[r2SCAN] hexagonal NbCrAlC(11-20) [No. 187], film 7.4 angstroms in thickness: DOS within ~0.2 eV of E_F = 0.534 states/eV per atom, electron spin polarization in an energy window around E_F = 20.10 %, maximum local spin moment = 2.726 μB
[LDA] SnMoS4 [Cm]: DOS within ~0.2 eV of E_F = 0.346 states/eV per atom
[LDA] hcp Al(11-20) [No. 194], film 8.5 angstroms in thickness (remark: doubtful): DOS within ~0.2 eV of E_F = 0.396 states/eV per atom
[PBEsol] orthorhombic Si₂CGe(100) [No. 31], film 5.2 angstroms in thickness: DOS within ~0.2 eV of E_F = 0.455 states/eV per atom
[r2SCAN] CuIn4 [Ccce]: DOS within ~0.2 eV of E_F = 0.337 states/eV per atom
[WC] Zr, film, in (111) orientation,, around 10 angstroms thick, outermost zirconium swapped out for titanium: DOS within ~0.2 eV of E_F = 1.631 states/eV per atom, electron spin polarization in an energy window around E_F = 19.82 %, maximum local spin moment = 0.713 μB
[PBE] tetragonal Ni₂MnGa [No. 139]: DOS within ~0.2 eV of E_F = 0.459 states/eV per atom, average v_F = 4.612 10⁵ m/s, electron spin polarization in an energy window around E_F = 5.42 %, maximum local spin moment = 3.219 μB [experiment: Ni2MnGa (phase not stated): ordered moment 2.8 μB (for Mn, 100 K, polarised neutron diffraction)]
[r2SCAN] hexagonal W₂AlN(10-10) [No. 194], film 12.3 angstroms in thickness: DOS within ~0.2 eV of E_F = 0.488 states/eV per atom
[PBE] L12 TiZn₃(111) [No. 221], film 11.1 angstroms in thickness: DOS within ~0.2 eV of E_F = 0.803 states/eV per atom
[PBE] monoclinic W₆Mo(110) [No. 12], film 13.0 angstroms in thickness: DOS within ~0.2 eV of E_F = 0.667 states/eV per atom
[r2SCAN] trigonal PtSeTe(10-10) [No. 164], film 6.8 angstroms in thickness: DOS within ~0.2 eV of E_F = 0.131 states/eV per atom
[PBE] orthorhombic HfZr₂CN₂(010) [No. 71], film 6.9 angstroms in thickness: DOS within ~0.2 eV of E_F = 0.234 states/eV per atom